Computed values

| Crystal | Space group | System | Functional | Remark | Result |
|---|---|---|---|---|---|
| interstitial Ru in amorphous Hf<sub>2</sub>Si<sub>2</sub>O<sub>5</sub>N<sub>2</sub> | - | charge +4, mean over cells' lowest sites | DFT-r2SCAN | a learned potential made the glass | Bader effective charge of Ru, positive for electron loss 1.52 e; N↑ − N↓ 1 μB |
| atomic N adsorbed on TiN(111), with a full layer of NH in the places of the next N | - | coverage 1.08 per nm² | RPBE | an idealized termination; a bond of the surface opens | shortest N-Ti bond length between adsorbate and surface 2.02 Å |
| the aqueous cleavage of the Si-Si bond of Si(SiH3)(CH3)(OH)-SiH3 (a cluster model of silicon with carbon) by OH⁻ | - | 3 further explicit waters, etchant at 1 mol/L, associative path | DLPNO-CCSD(T)/CBS//B3LYP-D4 plus ωB97M-V/SMD solvation | this method missed its lab check; B3LYP-D4 and ωB97M-V disagree, so the saddle may be misplaced | Gibbs free energy barrier at 25 °C (largest rise from the reactants or any preceding minimum) 61.1 kJ mol⁻¹; common logarithm of the transition-state theory (TST) rate per bond per second in 1 molar etchant at 25 °C 2.1 |
| amorphous In-Zn oxide (In:Zn = 1:5) | - | O atom (bonded to 1 In and 3 Zn; 3.25 Å from the defect) at an O vacancy (charge +2; the missing O was bonded to 3 In and 2 Zn; nearest metals In at 2.5 Å, In at 2.5 Å, Zn at 2.5 Å, In at 2.6 Å and Zn at 2.7 Å) | DFT-r2SCAN | not checked against measurements; a learned potential made the glass; without the cell's charged background, about 0.2 eV higher per unit of positive charge; with the core hole its sign may differ | O 1s binding energy shift in the initial-state approximation, relative to the O mean in the pristine film -0.12 eV; initial-state O 1s core-level binding energy shift relative to the same atom in the defect-free structure 0.11 eV |
| the reaction cyclo[CH2CH2CH2CH2CHCH]* → cyclo[CH2CH2CH2CHCHCH]* + H* on Co(0001) | - | - | r2SCAN+rVV10//rev-vdW-DF2 | the same calculation in rev-vdW-DF2 missed its lab check | activation energy from the adsorbed reactant 0.39 eV; transition-state level on the energy profile, with the gas-phase reactant as zero -0.90 eV |
| (Zn, Zr)-codoped w-AlN with Zn on 16.7% and Zr on 16.7% of cation sites | - | (0001) film at 0% biaxial strain, one quasi-random Al32Zn8Zr8N48 cell | r2SCAN+rVV10 | this method missed its lab check | kt² 11.8 % |
| clean Cu(111) surface | - | reaction RuCp2 → C10H9Ru* + H* (by C-H scission; RuCp2 = bis(cyclopentadienyl)ruthenium) at a full inhibitor layer of butanethiol (bound by BuSH → C4H9S* + ½ H2; 6.1 per nm²), 1.48 nm² cell, gas at 10 Pa | transition-state theory on r2SCAN+rVV10 | not checked against measurements; a surface atom is drawn up, over an unknown barrier; from a constrained structure, not a true saddle; with estimated vibrations | activation energy for reaction out of the adsorbed state from the Arrhenius equation at 250 °C 4.69 eV; lg(A/s⁻¹) for the forward reaction of the adsorbed reactant, T = 250 °C 12.7; log10 of the surface reaction rate constant relative to the adsorbed state, k in s⁻¹, T = 250 °C -32.5; log10 of the fraction of impinging molecules that react at 250 °C -46.2 |
| amorphous mixed oxide of indium, gallium and zinc in the atomic proportions 4:2:3 | - | O atom (of a hydroxyl; neighbours Zn at 1.98 Å (which has 4 O), Zn at 2.05 Å (4 O), Zn at 2.06 Å (4 O); H at 0.989 Å; 0.99 Å from the defect) at interstitial H (charge +1; as a hydroxyl; nearest metals Zn at 2.3 Å, Zn at 2.4 Å, Zn at 2.8 Å, In at 2.9 Å and Zn at 2.9 Å), 1 eV broadening, energy scale calibrated to ZnO's measured peak | r2SCAN with a full core hole | not checked against measurements; a learned potential made the glass | O K-edge absorption cross section at the 1st of 2 peaks 1.50 Mb; absolute height of the 2nd of 2 peaks in the oxygen K-edge absorption spectrum 0.48 Mb |
| amorphous InGaZnO<sub>4</sub> cooled from the melt at 270 K/ps | - | Ga atom (bonded to 4 O at 1.82 to 1.87 Å), defect-free, quenched sample 2 | DFT-r2SCAN | such values missed their lab check; a learned potential made the glass | NQCC C_Q for Ga-71 9.4 MHz; η<sub>Q</sub> 0.78 |
| amorphous mixed oxide of indium, gallium and zinc in the atomic proportions 1:3:6 | - | O atom (bonded to 1 In and 3 Zn; 3.68 Å from the defect) at an O vacancy holding one H (charge -1; as H on metal; the missing O was bonded to 1 In, 1 Ga and 2 Zn; nearest metals Ga at 1.9 Å, Zn at 2.0 Å, Zn at 2.3 Å, In at 2.9 Å and Zn at 3.5 Å) | LAK on r2SCAN geometries | such values missed their lab check; a learned potential made the glass; it may ionize in a larger cell; metals trap two of the electrons, and in HSE06 such forms are almost never as stable as charge +1 | C_Q(¹⁷O) -2.43 MHz |
| otherwise clean (10-10)-oriented GaN surface | - | reaction Al(CH3)3(g) + NH2* → NH(Al(CH3)2)* + CH4(g) (exchange with a surface group; the two bonds swap partners) at a surface Ga atom, a neighbouring N bears H, 1.32 nm² cell | transition-state theory on RPBE//r2SCAN+rVV10 | not checked against measurements | log10 r (r in s⁻¹ per free site), from the gas phase at 1 Torr and 700 °C -3.1; log10 r (r in s⁻¹ per free site), from the gas phase at 1 Torr and 900 °C -2.6; log10 r (r in s⁻¹ per free site), from the gas phase at 1 Torr and 1100 °C -2.2; log10[k(700 °C)/s⁻¹], starting from the adsorbed state 5.8; log10[k(900 °C)/s⁻¹], starting from the adsorbed state 7.2; log10[k(1100 °C)/s⁻¹], starting from the adsorbed state 8.2 |
| B3-type ZnO with Cd at 33.3% cation-site occupancy | - | stress-free, one quasi-random Zn32Cd16O48 cell | r2SCAN+rVV10 | not checked against measurements | energy referenced to the wurtzite polymorph 16.5 meV per formula unit |
| sinoite (disilicon dinitride oxide) | - | complex of a nitrogen vacancy defect and aluminum replacing silicon (Vac<sub>N</sub>–Al<sub>Si</sub>), charge +1, spin 1/2, about C1 symmetry, nucleus: N with 3 Si at 1.69 to 1.74 Å, 1.69 Å from the atom with the most spin | DD-PBE0 on HSE06 geometries | this charge is never the stable one; not fully relaxed | ¹⁴N isotropic hyperfine coupling constant 13.0 MHz; nitrogen-14 anisotropic hyperfine parameter (A∥ − a)/2 2.86 MHz; ¹⁴N nuclear quadrupole coupling constant -2.28 MHz; Voronoi spin population of the atom 0.053 electrons |
| non-crystalline Al<sub>2</sub>O<sub>3</sub> | - | reaction Al-O + NH3 → Al-NH2 + H-O of one molecule with one Al-O bond, at one 1.91 Å bond picked as typical, with the attacked Al bonded to 5 O, and the leaving O to 4 Al at angles of 91°, 92° and 156° to the bond, at the transition state | r2SCAN+rVV10 | a learned potential made the glass; other bonds change too; the attacked bond doesn't fully break | distance between the attacked Al and the leaving O 2.30 Å; Al···N separation of the attacked centre and the guest molecule's N 1.92 Å; separation between the incoming molecule's N and the transferred H 1.63 Å; separation between the departing oxygen and the hydrogen being transferred 1.03 Å |
| 4H-silicon carbide | P6<sub>3</sub>mc, no. 186 | complex of an interstitial oxygen atom and chlorine replacing carbon (O<sub>i</sub>–Cl<sub>C</sub>), 4H polytype, charge +3, C1 symmetry, local vibrational mode: the only one, an asymmetric C-O-Si stretch | PBEsol at r2SCAN's lattice | the structure may be metastable in r2SCAN | harmonic wavenumber ν̃ 1178 cm^-1 |
| monoclinic hafnium dioxide | - | sulfur replacing oxygen (S<sub>O</sub>), on the 4e site with 3 Hf + 1 O neighbours at a mean 2.19 Å | DD-RSH-CAM | - | (4+/2+) level relative to the valence band maximum 2.23 eV; (4+/2+) level's depth below the conduction band minimum 4.56 eV; (2+/0) level relative to the valence band maximum 2.74 eV; (2+/0) level's depth below the conduction band minimum 4.04 eV; (0/2−) level relative to the valence band maximum 6.35 eV; (0/2−) level's depth below the conduction band minimum 0.43 eV |
| flat, uncovered (0001) face of Al<sub>5</sub>Mo in the R-3c structure, ending in a layer of Al atoms | - | primitive surface cell | PBEsol + Boltzmann transport | the same calculation in r2SCAN missed its lab check on pure metals | diffuse scattering fraction 1 - p (0 for specular scattering) 0.419; Δρ·d per surface, thick-film limit 19.85 μΩ cm nm; unrelaxed 1 − p, with p the Fuchs specularity parameter (0 for specular reflection) 0.433; Δρ·d per surface, thick-film limit, p = 0 47.42 μΩ cm nm |
| Ir | Fm-3m | free-standing 0.67 nm thick (111) film, 3 atomic layers, 300 K, current along [10-1] | PBEsol + non-self-consistent spin-orbit coupling on rescaled r2SCAN geometries | not checked against measurements | ballistic conductance divided by width (G<sub>b</sub>/W) 17.3 G₀/nm; ballistic conductance normalised to cross-sectional area 2.02 ×10¹⁵ S/m²; ratio of ballistic conductance per cross-sectional area to that of the bulk 1.04; electrical conductivity normalized to the bulk value for the same constant relaxation time 0.701 |
| Ru adatom on a freestanding 2H-MoTe<sub>2</sub> monolayer | - | - | dielectric-dependent range-separated hybrid r2SCAN | the same atoms are lower as another defect; such values missed their lab check | (1+/0) level relative to the valence band maximum 0.60 eV; donor ionization energy (1+/0) 1.30 eV; CTL (+1/0) w.r.t. vacuum -4.80 eV; acceptor ionization energy (0/1−) 1.50 eV; (0/1−) level's depth below the conduction band minimum 0.41 eV; CTL (0/-1) w.r.t. vacuum -3.90 eV |
| polar orthorhombic (Pca21) HfO<sub>2</sub> with Lu on 6.25% of the cation sites and compensating vacancies on 1.56% of the O sites | - | (001) film at 0% biaxial strain, one quasi-random Hf30Lu2O63 cell, single domain, axis 1 the long one and 3 along the polarization as counted from fluorite | r2SCAN+rVV10 | - | clamped-ion e33 0.58 C/m²; internal-strain part of the piezoelectric stress constant e33 -1.86 C/m²; clamped-ion component C33 of the elastic tensor 446 GPa |
| perovskite compound SrTiO<sub>3</sub> | - | (110) film at -3% biaxial strain, space group Imm2, pseudocubic axes a ≤ b | PBEsol on r2SCAN+rVV10 geometries | not checked against measurements | average Born effective charge of O along the a axis -3.23 e; bb component of the Born effective charge tensor averaged over O sites -3.23 e; ⟨Z*<sub>cc</sub>⟩ of O -3.30 e |
| perovskite SrTiO3 with 1 Sc for Ti and 1 F for O in 8 formula units | - | lowest arrangement found, stress-free, space group Cm | DFT-PBEsol | not checked against measurements | lowest zone-centre optical mode frequency (40-atom cell, LO–TO splitting neglected) 34 cm^-1; highest Γ-point optical phonon frequency (40-atom cell, without LO-TO splitting) 819 cm^-1 |
| atomic O adsorbed on bare β-Mo<sub>2</sub>N(001) | - | coverage 0.69 per nm² | vdW-DF2 | the same calculation in r2SCAN+rVV10 missed its lab check; the surface is metastable, as it has a lower form | binding energy to the surface (negative if bound) -5.92 eV; E<sub>ad</sub> referenced to 0.5 O<sub>2</sub> -3.22 eV |
| HF adsorbed on Si-terminated tetragonal WSi2(112) | - | - | detailed balance with unit sticking on r2SCAN+rVV10//rev-vdW-DF2 | the same calculation in rev-vdW-DF2 missed its lab check on binding energies | log10 of the desorption rate constant in s⁻¹ at 200 °C 11.0; log10 of the desorption rate constant in s⁻¹ at 300 °C 11.4; log10 of the desorption rate constant in s⁻¹ at 400 °C 11.7 |